Q: What does DFT-r2SCAN give for V_Ca (q = 0) (site 3 of 3) in BaCa6Mg2 (space group P4/mmm) (36-atom cell)?
A: The mean outward shift of the defect site's first shell of neighbours is -0.032 Å and the largest shift of a host atom is 0.160 Å.

Q: What does DFT-r2SCAN give for V_Ga (q = 0) (site 2 of 6) in Ga6Al2N5P3 (space group Pm) (32-atom cell)?
A: The mean outward shift of the defect site's first shell of neighbours is 0.261 Å and the largest shift of a host atom is 0.323 Å.

Q: What does r2SCAN+D3(BJ) give for a neutral Ta-on-Sn antisite (site 2 of 2) in Ta2Sn3Se10 (space group P-3m1) (45-atom cell)?
A: The mean outward shift of the defect site's first shell of neighbours is -0.106 Å and the largest shift of a host atom is 0.112 Å.

Task: estimate the DFT-PBEsol result for a neutral Pd-on-Sn antisite in Pd2AgSn (space group P4/mmm) (32-atom cell).
Answer: mean outward shift of the defect site's first shell of neighbours -0.007 Å and largest shift of a host atom 0.087 Å

Task: estimate the r2SCAN+rVV10 result for V_Mo (q = 0) (next to 2 S, 2 Se and 2 Te) in Mo4SSe3Te4 (space group P1) (24-atom cell).
Answer: mean outward shift of the defect site's first shell of neighbours 0.024 Å and largest shift of a host atom 0.516 Å

Q: What does DFT-r2SCAN give for Ag_Ti (q = 0) (site 1 of 2) in Ti3AgS6 (space group P-31c) (40-atom cell)?
A: The mean outward shift of the defect site's first shell of neighbours is 0.121 Å and the largest shift of a host atom is 0.128 Å.

Q: What does DFT-r2SCAN give for Y_Al (q = 0) in Y2PtAl (space group P4/mmm) (32-atom cell)?
A: The mean outward shift of the defect site's first shell of neighbours is 0.015 Å and the largest shift of a host atom is 0.165 Å.

Q: What does DFT-r2SCAN give for V_S (q = 0) (site 1 of 4) in In5S7 (space group C2/m) (36-atom cell)?
A: The mean outward shift of the defect site's first shell of neighbours is -0.259 Å and the largest shift of a host atom is 0.327 Å.

Q: What does DFT-PBEsol give for V_In (q = 0) (site 3 of 5) in Ag3In5 (space group Pmm2) (32-atom cell)?
A: The mean outward shift of the defect site's first shell of neighbours is -0.214 Å and the largest shift of a host atom is 0.578 Å.

Q: What does DFT-r2SCAN give for a neutral Zn vacancy in SnZnSe2 (space group Pmmn) (32-atom cell)?
A: The mean outward shift of the defect site's first shell of neighbours is 0.101 Å and the largest shift of a host atom is 0.362 Å.

Task: estimate the DFT-r2SCAN result for V_Si (q = 0) (4-fold site) in Ba2MgAu4Si3 (space group P-4m2) (40-atom cell).
Answer: mean outward shift of the defect site's first shell of neighbours 0.340 Å and largest shift of a host atom 0.343 Å

Task: estimate the DFT-r2SCAN result for Mg_Co (q = 0) in tetragonal magnesium cobalt hydride (32-atom cell).
Answer: mean outward shift of the defect site's first shell of neighbours 0.231 Å and largest shift of a host atom 0.415 Å